First-principles data

compound, symmetry, system, method, remark, result
iridium (Ir), Fm-3m, "[001] step on the (110) surface, obtained from the unreconstructed stepped (320) surface with single-layer steps and 6.8 Å terraces", DFT (PBEsol), the same calculation in r2SCAN+rVV10 missed its lab check, step formation energy per period 319 meV; step formation energy per length 83.2 meV/Å
Ruddlesden-Popper Sr5Ti4O13 with 4 Ba for Sr in 2 formula units, -, "lowest arrangement found, stress-free, space group Fmm2, the ideal Ruddlesden-Popper cell's axes a ≤ b, single domain at 0 K and fixed strain", r²SCAN+rVV10 with PBEsol's Born charges and ε∞, "this method missed its lab check; functionals disagree on how polar it is; seems to include a switch that may be irreversible; the cell is polar, so this may be a frozen ferroelectric's response", "permittivity between fields of ±1 MV/cm (along b) 210; polarization induced by 1 MV/cm (along b, in the stiffer sense) 8.89 μC/cm²; energy density stored at 1 MV/cm (along b, in the stiffer sense) 3.66 J/cm³; polarization induced by 1 MV/cm (along b, in the softer sense) 28.08 μC/cm²; energy density stored at 1 MV/cm (along b, in the softer sense) 3.79 J/cm³"
reaction Hf(CH3)2Cp2(g) + 2 SiH2Cl2(g) → HfSi(s) + 2 CpH(g) + SiHCl3(g) + 1/2 C2H4(g) + CH4(g) + HCl(g), -, -, rev-vdW-DF2, "this method missed its lab check, putting depositions too far uphill", electronic reaction energy 1.17 eV; reaction free energy with each gas at 1 bar (200 °C) -0.36 eV; reaction free energy with each gas at 1 bar (300 °C) -0.69 eV; reaction free energy with each gas at 1 bar (400 °C) -1.00 eV
monoclinic HfO2, P21/c, "Y on Hf's site next to interstitial Cu, charge -2", r2SCAN meta-GGA, such values missed their lab check, initial-state O 1s binding-energy shift from the perfect crystal (one atom 3.5 Å from the defect's centre) -0.68 eV; initial-state O 1s binding-energy shift from the perfect crystal (one atom 3.6 Å from the defect's centre) -0.50 eV; initial-state O 1s binding-energy shift from the perfect crystal (one atom 3.7 Å from the defect's centre) -0.36 eV; initial-state O 1s binding-energy shift from the perfect crystal (one atom 4.2 Å from the defect's centre) -0.26 eV; initial-state O 1s binding-energy shift from the perfect crystal (one atom 4.6 Å from the defect's centre) -0.61 eV
4H-SiC, P63mc, "vacancy of C next to a vacancy of Si, in its lowest form at each charge", r2SCAN meta-GGA, the spin is unsure; its two charges lie on unlike sites or axes; not checked against measurements, transition level above valence band (+1/0) 0.74 eV; pressure coefficient of the transition level's height above the valence band (+1/0) -10 meV/GPa; pressure coefficient of the transition level's depth below the conduction band (+1/0) 12 meV/GPa
cubic gallium monoarsenide, -, "defect pair of antisite Ga on the As sublattice and an O dopant on an As site, charge +1, C1 symmetry, local vibrational mode: the highest of 2", RPBE at r²SCAN's lattice, the ground state's spin is unsure; the cell may be too small, "harmonic wavenumber (64-site cell, one k-point) 426 cm-1"
rutile-type TiO2 with 1 Sc and 1 V substituted on the Ti sublattice per 16-formula-unit cell, -, "most stable of the configurations tested, unstressed, monoclinic Cm, axes as in ideal rutile with a ≤ b", DFT (PBEsol), "the same calculation in r2SCAN+rVV10 missed its lab check; the cell is polar, so this may be a frozen ferroelectric's response; undoped rutile TiO2 comes out much too soft", soft-mode frequency along a 53 cm-1; soft-mode frequency along b 53 cm-1; soft-mode frequency along c 53 cm-1; soft-mode share of the ionic permittivity along a 0.28; soft-mode share of the ionic permittivity along b 0.28; soft-mode share of the ionic permittivity along c 0.25
"first transition state in the aqueous cleavage of the Si-Ge bond of Si(OH)-Ge at a corner of a ten-atom cage cut from silicon and capped with H, as on a (111) face, with Si elsewhere (a cluster model of SiGe) by OH⁻", -, "3 further explicit waters, etchant at 1 mol/L, direct path with no adduct; at this point: Si-O forms, Si-Ge breaks and H transfer", ωB97M-V/SMD//B3LYP-D4, -, Si-Ge Wiberg bond order (bond to the leaving group) 0.86; intrinsic atomic orbital charge on the central Si 0.67 e; intrinsic atomic orbital charge on the leaving Ge -0.01 e; Si-O Wiberg bond order (forming bond) 0.15
a-Al2O3 on a-InGa3Zn2O8, -, O atom (bonded to 1 O at 1.30 Å and 1 Al at 1.88 Å with an angle of 109°; bonded to the added O; 3.2 Å into the amorphous Al2O3 from the interface) at interstitial O (charge +1; spin moment 1 μB; 2.2 Å into the amorphous Al2O3 from the interface) in a stack, HSE06 hybrid DFT, one small model of the interface; includes a wider rearrangement of the stack, intrinsic-atomic-orbital (IAO) charge of O (ground state) -0.26 e
non-crystalline SiC hydrogenated to 42 at.% H (cell formula Si40C44H60), -, "reaction Si-CH3 + CH3OH → Si-OCH3 + CH4 of one molecule with one Si-CH3 bond, for cleavage of one typical Si–C bond of length 1.88 Å, Si center bound to 4 C, departing C bound to 3 H and 1 Si, angles at C of 106°, 108° and 120° to the bond", PBE0-D3(BJ) on r²SCAN+rVV10 geometries, not checked against measurements; the glass is a bond-switching model, energy of the molecule beside the bond before it reacts (relative to the free gas and the empty glass) 0.31 eV
AlH2(CH2CHCH2) adsorbed on the (100) facet of NiAl with Al as the terminating layer, -, -, optB88-vdW//rev-vdW-DF2, "the same calculation in rev-vdW-DF2 missed its lab check; some starts fell apart, so it may be short-lived", "adsorption energy (negative if bound) -3.28 eV; formation energy (against Al(s), CH4(g) and H2(g)) 0.63 eV"
monoclinic gallium sesquioxide, -, "defect pair of a Mg dopant on a Ga site and a Si dopant on a Ga site, charge-state-specific ground-state geometry", HSE06 hybrid DFT, not checked against measurements, relaxation volume (charge 0) -1.8 Å³; slope of the formation energy with tensile biaxial strain in the (001) plane (charge 0) 11 meV/%; slope of the formation energy with tensile strain under uniaxial stress along [100] (charge 0) -10 meV/%
PtAl, P2_13, "free-standing (100) slab, 0.73 nm thick,, 6 atomic planes, top and bottom Al/Pt-terminated and truncated 0.92 Å above the next Al/Pt plane, ordered O adatoms on the top face at a coverage of 4.2 nm⁻², 300 K, in-plane transport along the better-conducting <100> axis", r2SCAN meta-GGA, not checked against measurements, ballistic conductance per width 3.21 G₀/nm; ballistic conductance per cross-sectional area 0.340 ×10¹⁵ S/m²; ratio to the bulk's ballistic conductance per area 1.68; ratio to the bulk's conductivity (at the same constant relaxation time) 1.08; ratio to the clean film's ballistic conductance (along the same crystal direction) 0.718
luzonite-type Ga3AlAs4, -, "Cl interstitial, atomically ordered alloy", HSE06 hybrid DFT, a lower state may be missing; this method missed its lab check, transition level above valence band (+1/-1) 1.00 eV; transition level below conduction band (+1/-1) 0.67 eV
In-Zn-O in the amorphous phase (In:Zn at. ratio 1:3), -, "O atom (neighbours In at 2.11 Å (which has 5 O), In at 2.12 Å (6 O), In at 2.13 Å (3 O); 2.67 Å from the defect) at an O vacancy holding one H (charge -1; as H on metal; the missing O was bonded to 2 In and 2 Zn; nearest metals Zn at 2.1 Å, In at 2.2 Å, In at 2.3 Å, Zn at 2.8 Å and Zn at 3.0 Å)", HSE06 on r²SCAN geometries, "such values missed their lab check; a learned potential made the glass; it may ionize in a larger cell; metals trap two of the electrons, and in HSE06 such forms are almost never as stable as charge +1", quadrupole coupling C_Q of ¹⁷O 4.94 MHz; field-gradient asymmetry η 0.60
rutile TiO2, P42/mnm, "Ni on Ti's site, charge +1, spin 1/2, about C1 symmetry, nucleus: O with 1 Ni at 1.88 Å and 2 Ti at 1.90 to 2.10 Å, 2.6 Å from the atom with the most spin", r²SCAN on HSE06 geometries, this charge is never the stable one; the ground state is unsure; in a test radical the isotropic part was over 25% off the all-electron value, isotropic ¹⁷O hyperfine coupling a -4.85 MHz; axial ¹⁷O hyperfine coupling b (A∥ = a + 2b) -5.41 MHz
the reaction Al(N(CH3)2)I* → Al(N(CH3)2)* + I* on Al/Cu-terminated η2-CuAl(001) (axes b < c < a), -, -, r²SCAN+rVV10//rev-vdW-DF2, this method puts whole depositions too far uphill, reaction energy (each species adsorbed separately) 0.18 eV
Mo3Al, Pm-3n, "Os dopant on a Mo site, chemical potentials bounded by the elemental phases or spontaneous vacancy formation, competing compounds not considered", r2SCAN meta-GGA, not checked against measurements, "solution energy (Mo-rich, Os from bulk Os) 0.22 eV; solution energy (Al-rich, Os from bulk Os) -0.12 eV"
the reaction Rh(EtCp)(cod)* → Rh(cyclo[CH2CH2CHCHCH2CHCHCH])(EtCp)* + H* on Rh(111) precovered with 7.6 O per nm², -, "1.57 nm² cell, cod: 1,5-cyclooctadiene", optB88-vdW//rev-vdW-DF2, "the same calculation in rev-vdW-DF2 missed its lab check on clean surfaces' barriers; the layer has a lower arrangement that the search missed; the layer rearranges into a higher form than its reference, and a lower one may exist; the search may have missed a lower arrangement of the layer; it binds differently on the clean surface", "energy of the transition state less that on the clean surface, both relative to the gas 0.40 eV"
a-SiO2 surface at a coverage of 4.1 OH/nm², -, "band of the bend of OH bonded to Si (mixed with the antisymmetric Si-O stretch of OH bonded to Si; the 2nd highest in wavenumber of 3 such; one mode per cell) at the reacting site after the step (O)2Hf(NEtMe)2* + H2O → (O)2Hf(NEtMe)(OH)* + HNEtMe (earlier: Hf(NEtMe)4 binds at O-H and loses NEtMe as HNEtMe, then the grafted group loses NEtMe as HNEtMe to another O-H), A_cell = 1.5 nm²", DFT (PBEsol), "not checked against measurements; one small patch, and a learned potential made the glass; the product may have lower forms", "infrared intensity (per cell, field normal to the surface) 8.9 km/mol"
GaMe3 adsorbed on bare monoclinic ZrO2(001), -, "molecular adsorption, coverage 0.93 nm⁻²", RPBE-D3//r²SCAN+rVV10, "not checked against measurements; the surface is metastable, as it has a lower form", adsorption energy (negative if bound) -1.08 eV
aqueous-phase scission of the silicon–oxygen bond in Si(OH)2F-OSiH3 (a molecular model for SiO2) by H3PO4, -, "no extra explicit H2O, [etchant] = 1 M, associative mechanism", B3LYP-D4/C-PCM, this method missed its lab check, Gibbs energy rise at 25 °C (between the two points that set ωB97M-V's barrier) 63.3 kJ/mol
surface obtained by adding 10.1 N atoms per nm² to bare Mo(100), -, "recoil ejection of N from the surface, single recoil event of 7.976 eV, outermost N knocked outward at 0° to the surface normal, 5 N-Mo bonds to the substrate, 0.79 nm² supercell at 0 K", r²SCAN molecular dynamics, -, gain in potential energy (at 5.26 fs) 1.14 eV; gain in potential energy (at 11.23 fs) 3.25 eV; gain in potential energy (at 17.38 fs) 5.01 eV; gain in potential energy (at 27.39 fs) 6.26 eV; gain in potential energy (at 43.31 fs) 6.73 eV; gain in potential energy (at 62.54 fs) 6.93 eV
amorphous In-Zn oxide (In:Zn = 2:1), -, "O atom (bonded to 2 In and 2 Zn; 3.11 Å from the defect) at an O vacancy holding two H (charge +2; as one H on metal and a hydroxyl; the missing O was bonded to 1 In and 2 Zn; nearest metals Zn at 1.7 Å, In at 2.1 Å, Zn at 2.5 Å, In at 3.4 Å and In at 3.5 Å)", LAK on r²SCAN geometries, "such values missed their lab check; a learned potential made the glass; the sign means little, as η is near 1", quadrupole coupling C_Q of ¹⁷O -1.93 MHz